| compound | symmetry | system | method | remark | result |
|---|---|---|---|---|---|
| ZrTeSe<sub>4</sub> | C2/m | isolated sheet, 1 layer | HSE06+D3 | - | theoretical E<sub>g</sub> (direct) 1.492 eV |
| BeK<sub>4</sub>P<sub>2</sub> (11-20) surface | R-3m | 13.8 Å film | HSE06 hybrid DFT | - | theoretical E<sub>g</sub> (direct) 1.052 eV |
| niobium dioxide (NbO<sub>2</sub>) | P2<sub>1</sub>/c | - | DFT-LDA | doubtful: the gap is so narrow that the bands may be crossed or inverted | theoretical E<sub>g</sub> (direct) 0.487 eV |
| InAl4N2P3 | R3m | (11-20) surface, 3.6 Å film | HSE12s+SOC | - | theoretical E<sub>g</sub> (direct) 2.740 eV |
| ZnLiNaTe<sub>2</sub> (11-20) surface | P3m1 | 13.3 Å film | HSE06 hybrid DFT | - | theoretical E<sub>g</sub> (direct) 2.429 eV |
| Al<sub>2</sub>InNP<sub>2</sub> (100) surface | Imm2 | 9.4 Å film | DFT-LDA | - | theoretical E<sub>g</sub> (direct) 1.363 eV |
| potassium tetrafluoropalladate(II) (K<sub>2</sub>PdF<sub>4</sub>) | C2/m | (110) face, 10.0 Å film | HSE06 hybrid DFT | - | theoretical E<sub>g</sub> (direct) 4.336 eV |
| HfTe | - | (11-20)-cut slab, about 7 Å thick | r2SCAN meta-GGA | doubtful: the gap is so narrow that the bands may be crossed or inverted | theoretical E<sub>g</sub> (direct) 0.143 eV |
| Zn<sub>5</sub>Se<sub>2</sub>Te<sub>3</sub> | Imm2 | - | HSE06 hybrid DFT | - | theoretical E<sub>g</sub> (direct) 1.815 eV |
| Rb5H3Cl2 | C2/m | (100) surface, 12.5 Å film | GGA-PBEsol | - | theoretical E<sub>g</sub> (direct) 2.489 eV |
| silicon monosulfide (SiS) | Cmc2<sub>1</sub> | isolated sheet, 2 layers | HSE06+D3 | - | theoretical E<sub>g</sub> (direct) 0.979 eV |
| NiPt<sub>3</sub>O<sub>8</sub> | R-3m | - | HSE06 hybrid DFT | - | theoretical E<sub>g</sub> (direct) 1.895 eV; hole effective mass m<sub>h</sub>* harmonically averaged over directions 1.878 m₀ |